DFT results

| Compound | Space group | Case | Method | Remark | Result | experimental value |
|---|---|---|---|---|---|---|
| gallium(II) sulfide | Amm2 | - | r²SCAN+D3(BJ) | - | cell parameter a 15.43 Å; lattice parameter b 3.578 Å; c lattice constant 6.195 Å; mass per unit volume 3.953 g/cm^3; ⟨d_NN⟩ 2.325 Å; mean nearest-neighbour (NN) distance of sulfur for a coordination number of 3 2.326 Å | GaS (P63/mmc): density = 3.86 g/cm³ (298 K) |
| Ru2CoPtAl4 | Cmmm | neutral Al-on-Ru antisite, 32-atom cell | DFT (r2SCAN) | doubtful: the result may have an error that comes from the set-up or the analysis | avg. 1NN radial relaxation around the defect (+ outward, − inward) 0.030 Å | - |
| Mo4As3P | Pm | Ni_As (site 1 of 3), 1-in-12 replacement | BEEF-vdW | - | density of states N(E) averaged over approximately E_F ± 0.4 eV 0.641 states/eV per atom | - |
| ZrTi2Nb6 | C2/m | (010) surface, 9.2 Å film | HSE12s | - | density of states N(E) averaged over approximately E_F ± 0.2 eV 1.129 states/eV per atom | - |
| NbCo2B2 | Cmc21 | (010) surface, 4.7 Å film | DFT (r2SCAN) | - | calculated band gap 0.00 eV | - |
| chromium tetraboride | Pnnm | - | DFT (r2SCAN) | - | density of states N(E) averaged over approximately E_F ± 0.2 eV 0.077 states/eV per atom | - |
| BaCuSn2 | Cmcm | - | DFT-PBEsol | - | density of states N(E) averaged over approximately E_F ± 0.2 eV 0.439 states/eV per atom | - |
| Sc4SbBi3 | P2/c | (110) face, t_film = 10.6 Å | DFT (LDA) | - | density of states N(E) averaged over approximately E_F ± 0.2 eV 0.208 states/eV per atom | - |
| ZrTiCu | I4mm | - | DFT (r2SCAN) | - | V/N 17.2 Å³ per atom | - |
| LaNiGe | P63/mmc | - | DFT (LDA) | - | density of states N(E) averaged over approximately E_F ± 0.4 eV 0.886 states/eV per atom | - |
| Ti2C | Pnma | (100) surface, 19.8 Å film | DFT (r2SCAN) | - | ⟨d_NN⟩ 2.099 Å; distance between the top and bottom atomic planes of the slab 19.16 Å; shortest nearest-neighbor distance 2.029 Å | - |
| Hf2TiC2 | C2/m | - | hybrid DFT (HSE06) | doubtful: it includes the strain energy of another functional's geometry | formation energy per atom -0.88 eV per atom | - |
| PdAg8 | I4/mmm | Ag_i[0], supercell of 27 atoms | DFT (r2SCAN) | doubtful | density of states N(E) averaged over approximately E_F ± 0.4 eV 0.213 states/eV per atom | - |
| YNbN2O | Pmc21 | (010) face, t_film = 12.3 Å | DFT-PBEsol | - | electron affinity 3.37 eV | - |
| NaBaIrH6 | F-43m | Mn_Ir, 1-in-4 replacement | MS0 | doubtful: the run may have ended in a false, metastable or unconverged electronic or spin state | calculated HOMO-LUMO gap 0.000 eV | - |
| TaWGe2Si2 | P4/mmm | (110) surface, 4.6 Å film | SevenNet-l3i5 (machine-learned potential) | - | surface energy γ 1.01 J m⁻² | - |
| Nb2W6Mo3 | C2/m | - | hybrid DFT (HSE06) | - | density of states N(E) averaged over approximately E_F ± 0.4 eV 0.374 states/eV per atom | - |
| Ru2Al3 | I4/mmm | (101) face, t_film = 9.0 Å | DFT-PBEsol | - | calculated band gap 0.00 eV | - |
| MgScZnIn | F-43m | - | DFT-PBEsol | - | formation energy per atom -0.29 eV per atom | - |
| ScInGaAlAs4 | Pm | - | DFT (r2SCAN) | - | V/N 25.6 Å³ per atom | - |
| Ir2Rh3 | P21/m | (010) face, t_film = 7.6 Å | HISS+SOC | - | density of states N(E) averaged over approximately E_F ± 0.2 eV 0.891 states/eV per atom | - |
| GaAl7P7As | Cm | - | DFT-PBEsol | - | K_0 85 GPa | - |
| Ti3IrRh2 | P4/mmm | - | DFT (r2SCAN) | - | V/N 14.8 Å³ per atom | - |
| MnCo2CSn | P4/mmm | - | DFT-PBEsol | - | density of states N(E) averaged over approximately E_F ± 0.4 eV 0.816 states/eV per atom; DOS spin polarization near E_F -13.38 %; highest spin moment of any atom 0.602 μ_B | - |
| Cs6AlSb3 | P21/m | Sn_Sb (8-fold site), 1-in-12 replacement | SCAN0 | doubtful: the step to a band edge, which was taken from another method's bands, may not hold here | calculated widest DOS gap near the Fermi level E_F 1.782 eV; calculated HOMO-LUMO gap 1.782 eV | - |
| Ba3HfZr2P6 | C2/m | - | DFT (r2SCAN) | - | mean nearest-neighbour (NN) distance of zirconium for a coordination number of 6 2.710 Å; mean nearest-neighbour (NN) distance of hafnium for a coordination number of 6 2.689 Å | - |
| Sr7Bi3O2 | I4/mmm | - | rev-vdW-DF2 | - | density of states N(E) averaged over approximately E_F ± 0.4 eV 0.388 states/eV per atom | - |
| Ag2HgSiSe2Te2 | C2 | - | PET-OMAD-S (machine-learned potential) | - | V/N 27.9 Å³ per atom | - |
| BiAt | C2/m | Se_Bi (3-fold site), 1-in-12 replacement | rVV10 | doubtful | substitution energy E_sub -0.15 eV | - |
| Ru4Ir4Co | - | (100) film, about 8 Å thick (on the ordered crystal's own axes) | DFT (LDA) | doubtful | work function Φ 4.66 eV | - |
| ReFeP | Pnma | (010) face, t_film = 5.6 Å | DFT-PBEsol | - | net magnetization 0.30 Bohr magnetons per atom | - |
| HfRu3C | Pm-3m | neutral Hf-on-Ru antisite, 40-atom cell | DFT-PBEsol | - | density of states N(E) averaged over approximately E_F ± 0.4 eV 0.375 states/eV per atom | - |